Calculated properties

The band of the symmetric Mo-Cl stretch of Cl bonded to Mo (one mode per cell) at the reacting site before the step O-MoCl4* + AlMe3 → O-MoMeCl3* + AlMe2Cl (earlier: MoCl5 binds at O-H and loses Cl as HCl) on (101) surface of α-cristobalite SiO<sub>2</sub> with 4.9 Q³ silanols/nm² (simulation cell of 1.6 nm²) was studied in rev-vdW-DF2, where its avg. bond length (stretching bonds) equals 2.262 Å.
Within r2SCAN+rVV10, the band of the C-H stretch of CH3 bonded to N (the higher in wavenumber of 2 such; 2 modes per cell) at the reacting site before the step NMe2* + H* → HNMe2 (earlier: HNMe2 dissociates at a bond to H) on bare Mo(110) (1.1 nm² cell) is found to have an avg. bond length (stretching bonds) of 1.099 Å and a Cartesian harmonic force constant k coupling the two atoms along their bond of 28.1 eV/Å².
Within r2SCAN+rVV10, the band of the antisymmetric C-H stretch of CH3 bonded to N (the lower in wavenumber of 2 such; 4 modes per cell) at the reacting site before the step N-Hf(NH2)(NMe2)2* + NH3 → N-Hf(NH2)2(NMe2)* + HNMe2 (earlier: Hf(NMe2)4 binds at N-H and loses NMe2 as HNMe2, then NH3 replaces the grafted group's NMe2 with NH2, releasing HNMe2) on β-Si3N4(0001) with 6.0 NH2 and 6.0 NH per nm² (1.5 nm² cell) is found to have an avg. bond length (stretching bonds) of 1.104 Å and a Cartesian harmonic force constant k coupling the two atoms along their bond of 26.5 eV/Å².
The band of the O-C stretch of CH3 bonded to O (mixed with the symmetric Hf-O stretch of O bonded to C and Hf; the higher in wavenumber of 2 such; one mode per cell) at the reacting site after the step Si-H* + Hf(OMe)4 → Si-Hf(OMe)3* + MeOH on H–Si(100)(2×1) with one Si–H bond per dimer atom (simulation cell of 1.2 nm²) was studied in PBEsol (remark: the product may have lower forms), where its avg. bond length (stretching bonds) equals 1.395 Å.
Within r2SCAN+rVV10, the band of the antisymmetric C-H stretch of CH3 bonded to Sn (4 modes per cell) at the reacting site after the step O-SnMe3* + H2O → O-SnMe2(OH)* + CH4 (earlier: SnMe4 binds at O-H and loses Me as CH4) on amorphous InGaZnO4 with 6.9 OH per nm² (1.2 nm² cell) (remark: one small patch, and a learned potential made the glass; the product may have lower forms) is found to have an avg. bond length (stretching bonds) of 1.091 Å and a Cartesian harmonic force constant k coupling the two atoms along their bond of 31.1 eV/Å².
The band of the Si-O stretch of OH bonded to Si (mixed with the bend of OH bonded to Si; motion of the slab's own bonds; the higher in wavenumber of 2 such; 3 modes per cell) at the reacting site before the step O-H* + HfCl4 → O-HfCl3* + HCl on Si<sub>0.5</sub>Ge<sub>0.5</sub>(100) in which the dimer Si carries OH and the dimer Ge carries H, alternating sides along the row (simulation cell of 1.2 nm²) was studied in PBEsol (remark: one random arrangement of the alloy), where its avg. bond length (stretching bonds) equals 1.670 Å.
Within PBEsol, the band of the Mo-O stretch of O bonded to two Al and Mo (mixed with the Al-O stretch of O bonded to two Al and Mo; one mode per cell) at the reacting site after the step MoCl5 → MoCl4* + Cl* on adsorbate-free (0001) surface of the α polymorph of Al<sub>2</sub>O<sub>3</sub> (simulation cell of 1.4 nm²) (remark: the product may have lower forms) is found to have an avg. bond length (stretching bonds) of 1.880 Å.
Within rev-vdW-DF2, the band of the C-H stretch of CH3 bonded to C (the higher in wavenumber of 2 such; one mode per cell) at the reacting site after the step O-H* + AlEt3 → O-AlEt2* + C2H6 on hydroxylated m-HfO<sub>2</sub>(-111) (2.3 terminal OH and 2.3 μ-OH per nm²) (simulation cell of 1.3 nm²) (remark: the product may have lower forms) is found to have an avg. bond length (stretching bonds) of 1.104 Å.
The band of the symmetric C-H stretch of CH2 bonded to C and Zn (one mode per cell) at the reacting site before the step ZnEt* → Zn* + Et* (earlier: ZnEt2 dissociates at its bond to Et) on pristine Ru(0001) (simulation cell of 1.0 nm²) was studied in rev-vdW-DF2, where its avg. bond length (stretching bonds) equals 1.104 Å.
The band of the C-C stretch of CH bonded to two C and Ru (mixed with the bend of CH bonded to two C and Ru; C-C stretch of CH2 bonded to two C; the 3rd highest in wavenumber of 4 such; one mode per cell) at the reacting site after the step Ru(EtCp)2 → C14H17Ru* + H* (Ru(EtCp)2 dissociates at a C-H bond of an ethyl's CH3) on Ir(111), with a quarter layer of O in fcc hollows (2×2) (1.0 nm² cell) was studied in PBEsol (remark: the product may have lower forms), where its avg. bond length (stretching bonds) equals 1.433 Å.
The band of the symmetric Ti-F stretch of F bonded to three Ti (mixed with the motion of the slab's own bonds; the lower in wavenumber of 2 such; 11 modes per cell) on TiN(111), with a full layer of F in the places of the next N (simulation cell of 0.9 nm²) was studied in r2SCAN+rVV10 (remark: an idealized termination), where its avg. bond length (stretching bonds) equals 2.129 Å and its Cartesian harmonic force constant k coupling the two atoms along their bond equals 4.0 eV/Å².